DFT (LDA) predicts that monoclinic (P21/c) ZrO2 with Si on 12.5% of the cation sites, with the dopants filling adjacent cation planes in turn, normal to the polar phase's c axis (stress-free, Zr28Si4O64 cell) (remark: not checked against measurements; the monoclinic phase is strongly distorted) has a shortest edge of the pseudocubic cell of 4.988 Å, a middle edge of the pseudocubic cell of 5.087 Å and a longest edge of the pseudocubic cell of 5.305 Å.

r²SCAN+rVV10 gives antipolar Pbca ZrO$_{2}$ co-doped with 12.5% Y and 6.25% Si on the cation sublattice and charge-compensated by 3.12% vacancies on the O sublattice (stress-free, one quasi-random Zr26Y4Si2O62 cell) (remark: not checked against measurements) a shortest edge of the pseudocubic cell of 5.074 Å, a middle edge of the pseudocubic cell of 5.123 Å and a longest edge of the pseudocubic cell of 5.251 Å.

DFT-r2SCAN gives antipolar orthorhombic (Pbca) ZrO$_{2}$ with Ge on 6.25% of cation sites and uncompensated O vacancies on 3.12% of O sites (stress-free, one quasi-random Zr30Ge2O62 cell) (remark: not checked against measurements) a shortest edge of the pseudocubic cell of 5.037 Å, a middle edge of the pseudocubic cell of 5.121 Å and a longest edge of the pseudocubic cell of 5.284 Å.

DFT-r2SCAN gives tetragonal (P42/nmc) ZrO2 (clamped to the polar phase's (001) plane at -1% biaxial strain, in its own lowest orientation) (remark: not checked against measurements) a shortest edge of the pseudocubic cell of 5.021 Å, a middle edge of the pseudocubic cell of 5.112 Å and a longest edge of the pseudocubic cell of 5.233 Å.

DFT-r2SCAN predicts that tetragonal P42/nmc Hf$_{0.5}$Zr$_{0.5}$O$_{2}$ with Gd substituting 12.5% of the cation sites and charge-compensating vacancies on 3.12% of the O sites (clamped to the polar phase's (111) plane at 0% biaxial strain, in its own lowest orientation, one quasi-random Hf14Zr14Gd4O62 cell) (remark: not checked against measurements; the tetragonal cell is distorted, and is tetragonal only on average; nearer to cubic than to tetragonal) has a shortest edge of the pseudocubic cell of 5.141 Å, a middle edge of the pseudocubic cell of 5.161 Å and a longest edge of the pseudocubic cell of 5.177 Å.

DFT-PBEsol predicts that tetragonal P42/nmc ZrO$_{2}$ with Er substituting 6.25% of the cation sites and charge-compensating vacancies on 1.56% of the O sites (clamped to the polar phase's (111) plane at -2% biaxial strain, in its own lowest orientation, one quasi-random Zr30Er2O63 cell) (remark: not checked against measurements) has a shortest edge of the pseudocubic cell of 5.066 Å, a middle edge of the pseudocubic cell of 5.075 Å and a longest edge of the pseudocubic cell of 5.174 Å.

DFT (LDA) predicts that vacancy-compensated Yb-doped Hf$_{0.5}$Zr$_{0.5}$O$_{2}$ (monoclinic, P21/c) with 6.25% Yb on cation sites and 1.56% vacancies on O sites (stress-free, one quasi-random Hf15Zr15Yb2O63 cell) (remark: not checked against measurements) has a shortest edge of the pseudocubic cell of 5.088 Å, a middle edge of the pseudocubic cell of 5.161 Å and a longest edge of the pseudocubic cell of 5.244 Å.

DFT (LDA) predicts that aluminum and gadolinium co-doped monoclinic ZrO$_{2}$ (P21/c) on 6.25% and 6.25% of cation sites respectively, with 3.12% of O sites vacant for charge compensation (stress-free, one quasi-random Zr28Al2Gd2O62 cell) (remark: not checked against measurements) has a shortest edge of the pseudocubic cell of 5.085 Å, a middle edge of the pseudocubic cell of 5.166 Å and a longest edge of the pseudocubic cell of 5.245 Å.

DFT (LDA) gives monoclinic (P21/c) HfO2 (clamped to the polar phase's (001) plane at +3% biaxial strain, in its own lowest orientation) (remark: not checked against measurements) a shortest edge of the pseudocubic cell of 5.030 Å, a middle edge of the pseudocubic cell of 5.127 Å and a longest edge of the pseudocubic cell of 5.338 Å.

DFT (LDA) gives tetragonal P42/nmc ZrO$_{2}$ with La substituting 12.5% of the cation sites and charge-compensating vacancies on 3.12% of the O sites (clamped to the polar phase's (111) plane at +2% biaxial strain, in its own lowest orientation, one quasi-random Zr28La4O62 cell) (remark: not checked against measurements; the tetragonal cell is distorted, and is tetragonal only on average) a shortest edge of the pseudocubic cell of 5.146 Å, a middle edge of the pseudocubic cell of 5.160 Å and a longest edge of the pseudocubic cell of 5.187 Å.

r²SCAN+rVV10 predicts that tetragonal (P42/nmc) HfO2 with Y on 3.12% of the cation sites and F on 1.56% of the anion sites (stress-free, one quasi-random Hf31YO63F cell) (remark: not checked against measurements) has a shortest edge of the pseudocubic cell of 5.058 Å, a middle edge of the pseudocubic cell of 5.058 Å and a longest edge of the pseudocubic cell of 5.187 Å.

DFT (LDA) gives tetragonal P42/nmc Hf$_{0.5}$Zr$_{0.5}$O$_{2}$ with La substituting 12.5% of the cation sites and charge-compensating vacancies on 3.12% of the O sites (clamped to the polar phase's (111) plane at -2% biaxial strain, in its own lowest orientation, one quasi-random Hf14Zr14La4O62 cell) (remark: not checked against measurements; the tetragonal cell is distorted, and is tetragonal only on average) a shortest edge of the pseudocubic cell of 5.097 Å, a middle edge of the pseudocubic cell of 5.106 Å and a longest edge of the pseudocubic cell of 5.107 Å.

DFT-HSE06 predicts that Hf$_{0.5}$Zr$_{0.5}$O$_{2}$ in the tetragonal P42/nmc structure with V replacing 6.25% of the cations and N replacing 3.12% of the anions (stress-free, one quasi-random Hf15Zr15V2O62N2 cell) (remark: not checked against measurements; the tetragonal cell is distorted, and is tetragonal only on average) has a shortest edge of the pseudocubic cell of 5.059 Å, a middle edge of the pseudocubic cell of 5.069 Å and a longest edge of the pseudocubic cell of 5.215 Å.

r²SCAN+rVV10 gives monoclinic Hf$_{0.5}$Zr$_{0.5}$O$_{2}$, space group P21/c, with Al on 6.25% and Ta on 6.25% of cation sites (clamped to the polar phase's (001) plane at +2% biaxial strain, in its own lowest orientation, one quasi-random Hf14Zr14Al2Ta2O64 cell) (remark: not checked against measurements) a shortest edge of the pseudocubic cell of 5.093 Å, a middle edge of the pseudocubic cell of 5.098 Å and a longest edge of the pseudocubic cell of 5.357 Å.

DFT (LDA) gives tetragonal P42/nmc Hf$_{0.5}$Zr$_{0.5}$O$_{2}$ with Sr substituting 3.12% of the cation sites and charge-compensating vacancies on 1.56% of the O sites (clamped to the polar phase's (111) plane at 0% biaxial strain, in its own lowest orientation, one quasi-random Zr16Hf15SrO63 cell) (remark: not checked against measurements) a shortest edge of the pseudocubic cell of 5.033 Å, a middle edge of the pseudocubic cell of 5.034 Å and a longest edge of the pseudocubic cell of 5.118 Å.

DFT (LDA) predicts that antipolar orthorhombic (Pbca) Hf0.5Zr0.5O2 with Gd on 6.25% of the cation sites and compensating vacancies on 1.56% of the O sites (clamped to the polar phase's (111) plane at -3% biaxial strain, in its own lowest orientation, one quasi-random Hf15Zr15Gd2O63 cell) (remark: not checked against measurements) has a shortest edge of the pseudocubic cell of 4.936 Å, a middle edge of the pseudocubic cell of 4.991 Å and a longest edge of the pseudocubic cell of 5.152 Å.

DFT (LDA) gives polar orthorhombic HfO$_{2}$ (space group 29) with cation-site Ba at 3.12% and compensating O vacancies on 1.56% of the O sublattice (clamped to the polar phase's (001) plane at +3% biaxial strain, in its own lowest orientation, one quasi-random Hf31BaO63 cell) (remark: not checked against measurements) a shortest edge of the pseudocubic cell of 4.887 Å, a middle edge of the pseudocubic cell of 5.128 Å and a longest edge of the pseudocubic cell of 5.358 Å.

DFT-PBEsol gives orthorhombic antipolar ZrO$_{2}$ (space group No. 61, Pbca) containing calcium on 3.12% of its cation sites and charge-balancing oxygen vacancies on 1.56% of its O sites (clamped to the polar phase's (001) plane at -2% biaxial strain, in its own lowest orientation, one quasi-random Zr31CaO63 cell) (remark: not checked against measurements) a shortest edge of the pseudocubic cell of 4.953 Å, a middle edge of the pseudocubic cell of 5.154 Å and a longest edge of the pseudocubic cell of 5.263 Å.

r²SCAN+rVV10 predicts that monoclinic (P21/c) HfO2 with Ca on 3.12% of the cation sites and compensating vacancies on 1.56% of the O sites (clamped to the polar phase's (001) plane at -1% biaxial strain, in its own lowest orientation, one quasi-random Hf31CaO63 cell) (remark: not checked against measurements) has a shortest edge of the pseudocubic cell of 4.971 Å, a middle edge of the pseudocubic cell of 5.183 Å and a longest edge of the pseudocubic cell of 5.301 Å.

DFT-PBEsol gives tetragonal (P42/nmc) Hf0.5Zr0.5O2 with Al on 12.5% of the cation sites, Ge on 6.25% of the cation sites and compensating vacancies on 3.12% of the O sites (stress-free, one quasi-random Hf13Zr13Al4Ge2O62 cell) (remark: not checked against measurements; the tetragonal cell is distorted, and is tetragonal only on average) a shortest edge of the pseudocubic cell of 5.016 Å, a middle edge of the pseudocubic cell of 5.020 Å and a longest edge of the pseudocubic cell of 5.169 Å.

DFT-r2SCAN gives monoclinic (P21/c) ZrO2 with La on 6.25% of the cation sites and H on 3.12% of the anion sites (stress-free, one quasi-random Zr30La2O62H2 cell) (remark: not checked against measurements) a shortest edge of the pseudocubic cell of 5.182 Å, a middle edge of the pseudocubic cell of 5.256 Å and a longest edge of the pseudocubic cell of 5.345 Å.

DFT-PBEsol gives antipolar Pbca Hf$_{0.5}$Zr$_{0.5}$O$_{2}$ co-doped with 12.5% La and 6.25% Ge on the cation sublattice and charge-compensated by 3.12% vacancies on the O sublattice (stress-free, one quasi-random Hf13Zr13La4Ge2O62 cell) (remark: not checked against measurements) a shortest edge of the pseudocubic cell of 5.086 Å, a middle edge of the pseudocubic cell of 5.138 Å and a longest edge of the pseudocubic cell of 5.254 Å.

r²SCAN+rVV10 gives polar orthorhombic ZrO$_{2}$ (space group 29) with cation-site Sr at 3.12% and compensating O vacancies on 1.56% of the O sublattice (clamped to the polar phase's (001) plane at 0% biaxial strain, in its own lowest orientation, one quasi-random Zr31SrO63 cell) (remark: not checked against measurements) a shortest edge of the pseudocubic cell of 5.066 Å, a middle edge of the pseudocubic cell of 5.106 Å and a longest edge of the pseudocubic cell of 5.281 Å.

DFT-PBEsol gives antipolar orthorhombic (Pbca) ZrO2 with Ge on 12.5% of the cation sites, with the dopants filling adjacent cation planes in turn, normal to the polar phase's c axis (stress-free, Zr28Ge4O64 cell) (remark: not checked against measurements) a shortest edge of the pseudocubic cell of 5.008 Å, a middle edge of the pseudocubic cell of 5.015 Å and a longest edge of the pseudocubic cell of 5.228 Å.

DFT-PBEsol gives vacancy-compensated Sm-doped ZrO$_{2}$ (monoclinic, P21/c) with 6.25% Sm on cation sites and 1.56% vacancies on O sites (stress-free, one quasi-random Zr30Sm2O63 cell) (remark: not checked against measurements) a shortest edge of the pseudocubic cell of 5.173 Å, a middle edge of the pseudocubic cell of 5.220 Å and a longest edge of the pseudocubic cell of 5.332 Å.

DFT-r2SCAN predicts that monoclinic Hf$_{0.5}$Zr$_{0.5}$O$_{2}$, space group P21/c, with Lu on 6.25% and Ta on 6.25% of cation sites (stress-free, one quasi-random Hf14Zr14Lu2Ta2O64 cell) (remark: not checked against measurements) has a shortest edge of the pseudocubic cell of 5.136 Å, a middle edge of the pseudocubic cell of 5.203 Å and a longest edge of the pseudocubic cell of 5.314 Å.

r²SCAN+rVV10 gives monoclinic (P21/c) Hf0.5Zr0.5O2 with Ba on 3.12% of the cation sites and compensating vacancies on 1.56% of the O sites (clamped to the polar phase's (111) plane at +3% biaxial strain, in its own lowest orientation, one quasi-random Zr16Hf15BaO63 cell) (remark: not checked against measurements) a shortest edge of the pseudocubic cell of 4.993 Å, a middle edge of the pseudocubic cell of 5.167 Å and a longest edge of the pseudocubic cell of 5.352 Å.

DFT-PBEsol gives (La,Y):Hf$_{0.5}$Zr$_{0.5}$O$_{2}$, tetragonal P42/nmc, 3.12% La plus 3.12% Y cation-site substitution with compensating vacancies on 1.56% of O sites (stress-free, one quasi-random Hf15Zr15LaYO63 cell) (remark: not checked against measurements; the tetragonal cell is distorted, and is tetragonal only on average) a shortest edge of the pseudocubic cell of 5.099 Å, a middle edge of the pseudocubic cell of 5.100 Å and a longest edge of the pseudocubic cell of 5.176 Å.

DFT-HSE06 gives yttrium-doped tetragonal ZrO$_{2}$ (P42/nmc), 6.25% of cation sites, with O vacancies on 1.56% (compensating) plus 1.56% (uncompensated) of O sites (stress-free, one quasi-random Zr30Y2O62 cell) (remark: not checked against measurements) a shortest edge of the pseudocubic cell of 5.087 Å, a middle edge of the pseudocubic cell of 5.096 Å and a longest edge of the pseudocubic cell of 5.176 Å.

DFT-HSE06 predicts that monoclinic Hf$_{0.5}$Zr$_{0.5}$O$_{2}$, space group P21/c, with Al on 6.25% and W on 3.12% of cation sites (stress-free, one quasi-random Zr15Hf14Al2WO64 cell) (remark: not checked against measurements) has a shortest edge of the pseudocubic cell of 5.110 Å, a middle edge of the pseudocubic cell of 5.134 Å and a longest edge of the pseudocubic cell of 5.322 Å.

DFT-HSE06 predicts that tetragonal P42/nmc ZrO$_{2}$ with Sb substituting 12.5% of the cation sites and charge-compensating vacancies on 3.12% of the O sites (stress-free, one quasi-random Zr28Sb4O62 cell) (remark: not checked against measurements; the tetragonal cell is distorted, and is tetragonal only on average) has a shortest edge of the pseudocubic cell of 5.091 Å, a middle edge of the pseudocubic cell of 5.128 Å and a longest edge of the pseudocubic cell of 5.254 Å.

DFT-HSE06 gives Ba/Ta co-doped tetragonal ZrO$_{2}$ (P42/nmc) with 3.12% Ba and 6.25% Ta on the cation sites (stress-free, one quasi-random Zr29Ta2BaO64 cell) (remark: not checked against measurements; the tetragonal cell is distorted, and is tetragonal only on average) a shortest edge of the pseudocubic cell of 5.109 Å, a middle edge of the pseudocubic cell of 5.118 Å and a longest edge of the pseudocubic cell of 5.315 Å.